charge-disproportionated calcium ferrate(IV) was studied in r2SCAN+U, where its number of electrons in occupied 3d states per Fe atom equals 5.6, its mean energy of the filled iron 3d states measured from the Fermi level equals -6.16 eV, its number of electrons in occupied 2p states per O atom equals 5.1 and its mean energy of the filled oxygen 2p states measured from the Fermi level equals -2.84 eV.

SrTe3S6 (Cmc21) was studied in r2SCAN+rVV10, where its number of electrons in occupied 5s states per Te atom equals 1.9, its DOS-weighted average of E − E_VBM over occupied Te 5s states equals -11.70 eV, its number of electrons in occupied 5p states per Te atom equals 3.3, its number of electrons in occupied 3p states per S atom equals 4.7 and its DOS-weighted average of E − E_VBM over occupied S 3p states equals -3.09 eV.

Ru2GeP (P21/c, monoclinic) was studied in r²SCAN, where its number of electrons in occupied 3p states per P atom equals 3.3 and its mean energy of the filled phosphorus 3p states measured from the Fermi level equals -4.98 eV.

Ni9CuZn2 (P4/mmm, tetragonal) was studied in r²SCAN, where its number of electrons in occupied 3d states per Ni atom equals 8.9, its mean energy of the filled nickel 3d states measured from the Fermi level equals -1.90 eV, its number of electrons in occupied 3d states per Cu atom equals 9.7, its mean energy of the filled copper 3d states measured from the Fermi level equals -3.18 eV, its number of electrons in occupied 3d states per Zn atom equals 10 and its mean energy of the filled zinc 3d states measured from the Fermi level equals -7.31 eV.